Simulation summary

r²SCAN + transition-state theory with a kT/h prefactor predicts that a near-interface Ge dangling bond with two Si and one Ge back-bonds at SiO2 on strain-relaxed Si0.75Ge0.25(001) (0.9 Å into the Si0.75Ge0.25 from interface 1, total charge 0, reaction: Ge• + HF → Ge-F + H) (remark: one path at one site in one model; the released atom ends up bonded, not free; not checked against measurements) has a log10 of the ZPE-corrected forward rate constant in s⁻¹ at 125 °C of -0.3 and a log10 of the ZPE-corrected forward rate constant in s⁻¹ at 400 °C of 5.3.

HISS + transition-state theory with a kT/h prefactor predicts that a non-bridging O bonded to one Si near the a-SiO2/1L MoS2 interface (1.1 Å into the amorphous SiO2 from interface 2, total charge 0, reaction: O-H + H′2 → O-H′ + HH′) (remark: one path at one site in one model; the same calculation in HSE06 missed its lab check) has a log10 of the ZPE-corrected forward rate constant in s⁻¹ at 125 °C of -28.0, a log10 of the ZPE-corrected forward rate constant in s⁻¹ at 400 °C of -11.1, a log10(k_reverse [s⁻¹]) at 125 °C, incl. ZPE of -27.5 and a log10(k_reverse [s⁻¹]) at 400 °C, incl. ZPE of -10.7.

RPBE + transition-state theory with a kT/h prefactor gives a regular bond between Hf and O near the interface of amorphous HfO2 on monolayer WSe2 (2.4 Å into the amorphous HfO2 from interface 1, total charge 0, reaction: Hf-O + HF → Hf-F + H-O) (remark: one path at one site in one model; not checked against measurements) a log10 of the ZPE-corrected forward rate constant in s⁻¹ at 125 °C of -0.7, a log10 of the ZPE-corrected forward rate constant in s⁻¹ at 400 °C of 5.1, a log10(k_reverse [s⁻¹]) at 125 °C, incl. ZPE of -0.9 and a log10(k_reverse [s⁻¹]) at 400 °C, incl. ZPE of 5.0.

HISS + transition-state theory with a kT/h prefactor predicts that O vacancy in the vicinity of the a-SiO2/a-Hf0.5Zr0.5O2 interface (1.3 Å into the amorphous Hf0.5Zr0.5O2 from interface 2, total charge +1, reaction: H in the O vacancy → the vacancy + H on a nearby anion) (remark: one path at one site in one model; not checked against measurements) has a log10 of the ZPE-corrected forward rate constant in s⁻¹ at 125 °C of -23.6, a log10 of the ZPE-corrected forward rate constant in s⁻¹ at 400 °C of -8.5, a log10(k_reverse [s⁻¹]) at 125 °C, incl. ZPE of 8.0 and a log10(k_reverse [s⁻¹]) at 400 °C, incl. ZPE of 10.3.

HISS + transition-state theory with a kT/h prefactor gives a near-interface oxygen vacancy in the a-Al2O3/SnO(001) stack (2.7 Å into the SnO from interface 1, total charge 0, reaction: the O vacancy + H2 → 2 H on its cations) (remark: one path at one site in one model; not checked against measurements) a log10 of the ZPE-corrected forward rate constant in s⁻¹ at 125 °C of -0.5, a log10 of the ZPE-corrected forward rate constant in s⁻¹ at 400 °C of 5.2, a log10(k_reverse [s⁻¹]) at 125 °C, incl. ZPE of 1.6 and a log10(k_reverse [s⁻¹]) at 400 °C, incl. ZPE of 6.5.

r²SCAN+rVV10 + transition-state theory with a kT/h prefactor gives a regular Si-Si bond adjacent to the SiO2-on-relaxed-Si0.5Ge0.5(001) interface (0.7 Å into the Si0.5Ge0.5 from interface 2, total charge 0, reaction: Si-Si + H2 → Si-H + H-Si) (remark: one path at one site in one model; not checked against measurements) a log10 of the ZPE-corrected forward rate constant in s⁻¹ at 125 °C of -12.0, a log10 of the ZPE-corrected forward rate constant in s⁻¹ at 400 °C of -1.6, a log10(k_reverse [s⁻¹]) at 125 °C, incl. ZPE of 0.2 and a log10(k_reverse [s⁻¹]) at 400 °C, incl. ZPE of 5.6.

HSE06 + transition-state theory with a kT/h prefactor gives a near-interface Ga dangling bond with three N back-bonds at Al2O3/Al0.25Ga0.75N(0001) (0.9 Å into the Al0.25Ga0.75N from interface 1, the Ga face, (0001), of Al0.25Ga0.75N against Al2O3, total charge 0, reaction: among the atoms of Ga-F + H2O, a step that breaks Ga-F, O-Al, Al-F and O-H and forms O-H, Al-O and Al-F) (remark: one path at one site in one model; a more direct path may be much lower; the reactants have a lower arrangement; not checked against measurements) a log10 of the ZPE-corrected forward rate constant in s⁻¹ at 125 °C of 2.8 and a log10 of the ZPE-corrected forward rate constant in s⁻¹ at 400 °C of 7.2.

HISS + transition-state theory with a kT/h prefactor predicts that the arsenic dangling bond with two Ga and one In back-bond neighbors near the interface between Al2O3 and In0.5Ga0.5As(110) (1.1 Å into the In0.5Ga0.5As from interface 2, the lower (110) face of In0.5Ga0.5As against Al2O3, total charge -1, reaction: As-H + H in a bond of the channel → bare As + H2) (remark: one path at one site in one model; the bonds that change differ from those named; the reactants have a lower arrangement; not checked against measurements) has a log10 of the ZPE-corrected forward rate constant in s⁻¹ at 125 °C of 4.7 and a log10 of the ZPE-corrected forward rate constant in s⁻¹ at 400 °C of 8.3.

HISS + transition-state theory with a kT/h prefactor gives a N3≡Ga• dangling bond near the SiO2/Al0.25Ga0.75N polar-face interfaces (0.6 Å into the Al0.25Ga0.75N from interface 1, the metal face, (0001), of Al0.25Ga0.75N against SiO2, total charge 0, reaction: among the atoms of Ga• + H2O, a step that breaks Ga-O and O-H and forms Al-O, Ga-H, Ga-O and Ga-O) (remark: one path at one site in one model; a more direct path may be much lower; an end point may not be fully relaxed; may include a change elsewhere in the stack; more than one step, with one saddle converged; the reactants have a lower arrangement; no saddle lies above both ends; not checked against measurements) a log10 of the ZPE-corrected forward rate constant in s⁻¹ at 125 °C of -9.3 and a log10 of the ZPE-corrected forward rate constant in s⁻¹ at 400 °C of 0.0.

r²SCAN+rVV10 + transition-state theory with a kT/h prefactor predicts that an interfacial O vacancy in the SiO2/Si(001) model 3 (0.1 Å into the amorphous SiO2 from interface 1, total charge 0, reaction: Si-Si + NH3 → Si-NH2 + H-Si) (remark: one path at one site in one model; the bonds that change differ from those named; not checked against measurements) has a log10 of the ZPE-corrected forward rate constant in s⁻¹ at 125 °C of -7.1, a log10 of the ZPE-corrected forward rate constant in s⁻¹ at 400 °C of 1.3, a log10(k_reverse [s⁻¹]) at 125 °C, incl. ZPE of -13.4 and a log10(k_reverse [s⁻¹]) at 400 °C, incl. ZPE of -2.4.

HSE06+D3(BJ) + transition-state theory with a kT/h prefactor predicts that a non-bridging O bonded to one Hf near the a-HfO2/1L MoS2 interface (1.4 Å into the amorphous HfO2 from interface 1, total charge 0, reaction: O-H + H′2 → O-H′ + HH′) (remark: one path at one site in one model; more than one step, with one saddle converged; not checked against measurements) has a log10 of the ZPE-corrected forward rate constant in s⁻¹ at 125 °C of -0.5, a log10 of the ZPE-corrected forward rate constant in s⁻¹ at 400 °C of 5.2, a log10(k_reverse [s⁻¹]) at 125 °C, incl. ZPE of -0.5 and a log10(k_reverse [s⁻¹]) at 400 °C, incl. ZPE of 5.2.

r²SCAN+rVV10 + transition-state theory with a kT/h prefactor predicts that a normal Al-O bond in the near-interface region of the Al2O3/4H-SiC(0001) stack (1.3 Å into the amorphous Al2O3 from interface 1, the Si face, (0001), of 4H-SiC against Al2O3, total charge 0, reaction: Al-O + H2 → Al-H + H-O) (remark: one path at one site in one model; the bonds that change differ from those named; not checked against measurements) has a log10 of the ZPE-corrected forward rate constant in s⁻¹ at 125 °C of -1.1, a log10 of the ZPE-corrected forward rate constant in s⁻¹ at 400 °C of 4.8, a log10(k_reverse [s⁻¹]) at 125 °C, incl. ZPE of 10.6 and a log10(k_reverse [s⁻¹]) at 400 °C, incl. ZPE of 11.8.